Simulation summary

formula	case	functional	remark	result
Cu2O(100) with 5.6 bridging OH per nm² (a model of copper's native oxide), carrying the product of O-H* + MoOCl4 → O-MoOCl3* + HCl	reaction MoOCl3* + H2 → MoHOCl2* + HCl, 1.43 nm² supercell, gas pressure 10 Pa	transition-state theory on rev-vdW-DF2//r²SCAN+rVV10	not checked against measurements; the precursor's own reaction is doubtful	Arrhenius activation energy of the reaction from the adsorbed state (250 °C) 0.99 eV; log10 of the rate constant of the reaction from the adsorbed state in s⁻¹ (250 °C) 0.2; log10 of the reverse rate constant in s⁻¹ (250 °C) 11.9; Arrhenius activation energy of desorption of the gaseous product (250 °C) 0.24 eV; log10 of the rate constant of desorption of the gaseous product in s⁻¹ (250 °C) 12.5; log10 of the reaction probability per collision (250 °C) -12.2
amorphous MoO3 with 4.1 OH per nm² (a model of molybdenum's native oxide), carrying the product of Mo(MeCp)(CO)2(NO) → Mo(MeCp)(CO)(NO)* + CO	reaction Mo(MeCp)(CO)(NO)* + H2 → MoH(MeCp)(CO)(NO)* + H* (with that H on an atom that held the fragment, with further changes of bonds), 1.46 nm² cell	r²SCAN+rVV10	one patch of a glass that a learned potential made; the precursor's own reaction is doubtful	Bader charge of the reacting O atom at the transition state -0.97 e; Bader charge of the reacting Mo atom at the transition state 1.76 e
α-cristobalite SiO2(101) with 4.9 single silanols per nm²	Mo(CO)6 adsorbed, 1.63 nm² cell, gas at 10 Pa	transition-state theory on optB88-vdW//r²SCAN+rVV10	not checked against measurements	log10 of the equilibrium fractional coverage by the intact molecule, ignoring reactions (250 °C) -7.2
pristine amorphous Al2O3	reaction [C6H6N]* + HfCl4 → Cl* + [C6H6N]HfCl3 at a full inhibitor layer of aniline (bound by aniline → C6H6N* + H*; 2.7 per nm²), less one molecule per cell,, 1.11 nm² supercell, gas pressure 10 Pa	transition-state theory on rev-vdW-DF2//r²SCAN+rVV10	not checked against measurements; from a constrained structure, not a true saddle; one patch of a glass that a learned potential made; the products lie above the transition state; with estimated vibrations	log10 of the net rate per site in s⁻¹, ignoring competing reactions (150 °C) -6.5; log10 of the net rate per site in s⁻¹, ignoring competing reactions (250 °C) -2.9; log10 of the net rate per site in s⁻¹, ignoring competing reactions (350 °C) -2.2
clean (0001) surface of cobalt	reaction C2H5O* → C2H4O + H* at a full inhibitor layer of ethanol (bound by EtOH → C2H5O* + ½ H2; 5.4 per nm²), cell footprint 1.47 nm²	rev-vdW-DF2//r²SCAN+rVV10	r2SCAN+rVV10 missed its lab check on layers' densities and losses	activation barrier 0.96 eV; reaction energy (to the adsorbed products) 0.68 eV; reaction energy (to the separated products) 1.07 eV; desorption energy of the gaseous product 0.39 eV
clean (0001) surface of ruthenium	H2 adsorbed on a full inhibitor layer of diethyl sulfide (bound by Et2S → C2H5S* + C2H5*; 2.5 per nm²), cell footprint 1.57 nm²	r²SCAN+rVV10	a bond of the adsorbed molecule is much longer than in the gas; the reference surface relaxed to a lower form	shortest distance from the molecule's H to the surface's Ru 1.70 Å; elongation of the molecule's most stretched H-H bond on adsorption 28 %; net Bader charge of the adsorbed molecule -0.10 e
clean (110) surface of tungsten	reaction C7H18NSi* → CH2* + C6H16NSi* at a full inhibitor layer of (diethylamino)trimethylsilane (bound by SiMe3(NEt2) → SiC7H18N* + ½ H2; 2.0 per nm²), cell footprint 1.48 nm²	transition-state theory on r²SCAN+rVV10	this method missed its lab check on layers' densities and losses; with estimated vibrations	Arrhenius activation energy of the forward reaction (250 °C) 0.14 eV; log10 of the prefactor of the forward reaction in s⁻¹ (250 °C) 12.6; log10 of the rate constant of the forward reaction in s⁻¹ (250 °C) 11.3; log10 of the forward rate per site in s⁻¹, ignoring the reverse reaction (250 °C) 11.3
disordered RuO2 adlayer on Ru(0001) with surface OH coverage of 3.8 per nm² (model of native RuOx on Ru)	reaction HfCp(OMe)3 → Hf(C5H5)(OMe)2* + OMe* (HfCp(OMe)3 = (cyclopentadienyl)trimethoxohafnium), 1.57 nm² supercell, gas pressure 10 Pa	transition-state theory on optB88-vdW//r²SCAN+rVV10	r2SCAN+rVV10 missed its lab check on sticking probabilities; includes a change of the surface's moments; includes a rearrangement of the surface; its electronic state is in doubt; one patch of a glass that a learned potential made; the saddle may be that of another motion; with estimated vibrations	log10 of the rate constant of the reaction from the adsorbed state in s⁻¹ (250 °C) -2.2
wurtzite-structure (B4) CoO(0001) with 5.7 bridging OH per nm², standing in for the native oxide of cobalt	HfCl4 adsorbed on a full inhibitor layer of (dimethylamino)trimethylsilane (bound by SiMe3(NMe2) + H* → SiC3H9* + C2H7N; 2.8 per nm²), less one molecule per cell,, cell footprint 1.40 nm²	HSE06-D3(BJ)//r²SCAN+rVV10	not checked against measurements	molecular adsorption energy (negative if bound) -3.59 eV
wurtzite ZnO(0001) surface hydroxylated with 5.6 OH/nm² at bridging sites	MoO2Cl2 adsorbed on a full inhibitor layer of butanethiol (bound by BuSH + OH* → C4H9S* + H2O; 5.5 per nm²), cell footprint 1.44 nm²	rev-vdW-DF2//r²SCAN+rVV10	not checked against measurements; the polar slab has an unscreened field	molecular adsorption energy (negative if bound) -0.24 eV
bare cubic TaN(100), distorted	bis(ethylbenzene)molybdenum adsorbed, cell footprint 1.54 nm²	transition-state theory on optB88-vdW//r²SCAN+rVV10	not checked against measurements; a structure isn't fully relaxed; its electronic state is in doubt; the adsorbed molecule has a nearly broken bond; the ideal slab's distortion is peculiar to this cell	Arrhenius activation energy of molecular desorption (250 °C) 1.44 eV; log10 of the rate constant of molecular desorption in s⁻¹ (150 °C) 2.0; log10 of the rate constant of molecular desorption in s⁻¹ (250 °C) 5.3; log10 of the rate constant of molecular desorption in s⁻¹ (350 °C) 7.5; log10 of the rate constant of molecular desorption in s⁻¹ (450 °C) 9.0
non-crystalline HfO2 with 6.7 surface OH groups per square nanometer	tetrakis(dimethylamido)hafnium adsorbed on a full inhibitor layer of imidazole (bound by imidazole + OH* → C3H3N2* + H2O; 3.3 per nm²), 1.19 nm² supercell, gas pressure 10 Pa	transition-state theory on HSE06-D3(BJ)//r²SCAN+rVV10	not checked against measurements; one patch of a glass that a learned potential made; with estimated vibrations	log10 of the equilibrium fractional coverage by the intact molecule, ignoring reactions (250 °C) -3.6
clean (110) surface of molybdenum	bis(acetylacetonato)dicarbonylruthenium adsorbed, cell footprint 1.54 nm²	RPBE//r²SCAN+rVV10	not checked against measurements; the adsorbed molecule has a nearly broken bond	molecular adsorption energy (negative if bound) -1.35 eV
clean Ru(0001) versus clean amorphous HfO2	initial uptake of bis(cyclopentadienyl)ruthenium with no inhibitor, under 10 Pa of precursor	transition-state theory on optB88-vdW//r²SCAN+rVV10 (no better than guessing on published processes)	r2SCAN+rVV10 missed its lab check on sticking probabilities; first steps on ideal surfaces, not a film's selectivity; one patch of a glass that a learned potential made; this approach missed its lab check on selectivity; uptake on Ru(0001) may be too high; uptake on bare HfO2 is rough	log10 of the uptake rate on Ru(0001) over that on bare HfO2 (150 °C) 11.1
H-terminated Si(110) (one H per top-layer Si atom)	reaction Si-H* + RuO4 → Si-(RuO4·H)*, 1.25 nm² supercell, gas pressure 10 Pa	transition-state theory on HSE06-D3(BJ)//r²SCAN+rVV10	r2SCAN+rVV10 missed its lab check on sticking probabilities; a lower path may exist; a lower, reacted state exists; an electron probably moves on adsorption	Arrhenius activation energy of the reaction from the adsorbed state (250 °C) 0.12 eV; log10 of the rate constant of the reaction from the adsorbed state in s⁻¹ (250 °C) 10.8
bare TiN(100) slab	reaction ZrCp(NMe2)3 → Zr(C5H5)(NMe2)2* + NMe2* (ZrCp(NMe2)3 = (cyclopentadienyl)tris(dimethylamido)zirconium) at a full inhibitor layer of butanethiol (bound by BuSH → C4H9S* + ½ H2; 5.6 per nm²), 1.78 nm² supercell, gas pressure 10 Pa	transition-state theory on r²SCAN+rVV10	not checked against measurements; a surface atom is drawn up, over an unknown barrier; from a constrained structure, not a true saddle; its electronic state is in doubt; the inhibitors move aside, over an unknown barrier; the reference layer relaxed to a lower form; with estimated vibrations	Arrhenius activation energy of the reaction from the adsorbed state (250 °C) 5.86 eV; log10 of the prefactor of the reaction from the adsorbed state in s⁻¹ (250 °C) 8.1; log10 of the rate constant of the reaction from the adsorbed state in s⁻¹ (250 °C) -48.4; log10 of the reaction probability per collision (250 °C) -63.2